RPBE predicts that a single Cu adatom on Cu(100) with Pb in a quarter of its top layer (remark: not checked against measurements; the adatom is metastable, as it's lower once it enters or rearranges the surface; the added element's arrangement is assumed) has a lowest hopping diffusion barrier of 0.356 eV and a surface exchange barrier of 0.240 eV.